Calculated properties

amorphous SiO2 with 4.1 OH per nm², reaction [C2H2N3]* + HfCp(NMe2)3 → NMe2* + [C2H2N3]Hf(C5H5)(NMe2)2 (HfCp(NMe2)3 = (cyclopentadienyl)tris(dimethylamido)hafnium) at a full inhibitor layer of 1,2,4-triazole (bound by triazole + OH* → C2H2N3* + H2O; 3.4 per nm²), less one molecule per cell,, 1.45 nm² cell | optB88-vdW//r²SCAN+rVV10 (remark: not checked against measurements; a higher saddle may lie on the way; an unconfirmed saddle; one patch of a glass that a learned potential made; the slab has a lower form) | transition-state energy (relative to the separated reactants) -0.55 eV | activation barrier (from the adsorbed state) 0.63 eV
clean (111) surface of iridium, surface Ir atom (bonded to 9 Ir, and to F of the adsorbate; level with the adsorbate-free surface's top heavy atom; one of 3 alike) beside intact adsorbed MoF6, coverage 0.98 per nm² | PBEsol ΔSCF on r²SCAN+rVV10 geometries (remark: its lab check passed, but had no case like this; partly dissociated, with a bond stretched by over 18%) | core-level Ir 4f7/2 binding energy (from the Fermi level, calibrated to one measured line) 60.70 eV | core-level Ir 4f7/2 binding-energy shift (relative to the substrate's own line) -0.10 eV
polar orthorhombic (Pca21) ZrO2 with Y on 6.25% of the cation sites and Ta on 6.25% of the cation sites, stress-free, one quasi-random Zr28Y2Ta2O64 cell | hybrid DFT (HSE06) (remark: not checked against measurements) | Hill bulk modulus 203 GPa | Hill shear modulus 106 GPa
diamond-cubic Ge in Fd-3m, Cr on Ge's site, charge -1, 3 unpaired electrons | PBEsol (partly with r²SCAN force constants) + T-matrix (remark: not checked against measurements; leaves out scattering by the defect's spin or reorientation; from a small supercell, whose images affect the defect strongly; the host's gap nearly or wholly closes in this functional) | resonant phonon-scattering frequency 1.0 THz